Simulation summary

[SevenNet-l3i5 (machine-learned potential)] W2GeSi3 (Immm), (010) surface, 7.9 Å film: surface energy = 1.50 J/m²
[r²SCAN+D3(BJ)] TaWS2Se2 (Pm), Cl on the Se site (Cl_Se) (site 1 of 4), substitution level 1/8: density of states within about 0.4 eV of the Fermi level = 0.347 states/eV per atom